Simulation summary

Ge₄Hf₃Ni₂ (C2/m) by r2SCAN → density 10.84 g/cm³, mean distance to the nearest neighbour 2.455 Å, lattice constant a 10.02 Å, lattice constant b 3.983 Å, lattice constant c 7.670 Å, β of the conventional cell 109.1 °
Br₂Cl₄GeRb₂ (I4/mmm), neutral V_Cl defect, 36-site supercell by HSE06 → calculated widest gap near the Fermi level 1.912 eV, calculated gap between filled and empty levels 0.698 eV, net spin moment of the cell 1 μB, largest spin moment on one atom 0.233 μB
In₇Zn (Fm3̄m), Ni_Zn defect, 1 of 4 replaced by MS1 → density of states within about 0.4 eV of the Fermi level 0.497 states/eV per atom
Be₃CuSe₂Te₂ (C2) by PET-MAD-S 1.6 (machine-learned potential) → energy of formation -0.51 eV per atom
Ge₃SiTiW (C2), (100) facet, 10.5 Å thick by PET-MAD-S 1.6 (machine-learned potential) → surface energy 1.48 J/m²
NiAs-type IrSn (P6₃/mmc), (100) facet, 10.0 Å thick by PBEsol → surface energy 1.66 J/m²
Ga₅Ge (Cmmm), (010) facet, 11.9 Å thick by HSE06 (remark: doubtful: it includes the strain energy of another functional's geometry) → surface energy 0.54 J/m²
Fe₄Mn₃ (I4mm) by SevenNet-l3i5 (machine-learned potential) → volume 11.3 Å³ per atom
Cu₃Ti (Fm3̄m) by PBEsol → volume 12.4 Å³ per atom
KRhSe2 (R3m), (11-20) surface, 7.7 Å film by mBEEF → electron affinity 3.18 eV
BiCaO₃ (P2₁/c) by HSE06 → calculated band gap 1.75 eV
CdIn₂La₂Mg₂Zn (P4̄m2) by HSE06 → calculated band gap 0.00 eV
Au₂Ca₇Pd₂ (Imm2) by r2SCAN → volume 27.7 Å³ per atom
Hf₂SSe₅Zr (Cm) by LDA → hole mass (harmonic mean over directions) 0.287 m_e
Al₅AsGaP₅ (Pm), Sn_P defect (site 3 of 5), 1 of 10 replaced by r2SCAN+D3(BJ)-ATM → calculated widest gap near the Fermi level 0.346 eV, calculated gap between filled and empty levels 0.000 eV
In5Al2N3As4 (R3m) by r2SCAN → lattice constant a 3.878 Å, lattice constant c 67.45 Å
Sb₂Te₅, neutral V_Te defect (3-fold site) in a sheet, 35-site supercell by HISS (remark: doubtful) → electron affinity 4.31 eV
BaPb₆Pt₂Sr (Amm2) by PBEsol → density of states within about 0.4 eV of the Fermi level 0.389 states/eV per atom
Mg2Au3Ag2Hg2 (Cm) by r2SCAN → density of states within about 0.4 eV of the Fermi level 0.252 states/eV per atom
Sn4SbP2 (R-3m), (10-11) surface, 10.5 Å film by PET-OMAD-S (machine-learned potential) → surface energy 0.51 J/m²
PPdRu (F4̄3m), (110) facet, 3.9 Å thick by PBEsol → surface energy 1.88 J/m²
S₈TaV₂W (P6̄m2), neutral Hᵢ defect, 36-atom host supercell, chemical potentials taken from the elemental phases by PET-OMat-S (machine-learned potential) (remark: doubtful: it includes the strain energy of another functional's geometry) → defect formation energy -0.02 eV
AlCuIrZr (F4̄3m), (110) facet, 4.4 Å thick by r2SCAN → mean distance to the nearest neighbour 2.534 Å, distance between the film's outermost nuclei 2.617 Å, shortest distance between two atoms 2.485 Å
PPt₅Sn (P4/mmm), Ir_Pt defect (11-fold site), 1 of 20 replaced by HSE06 → substitution energy 0.09 eV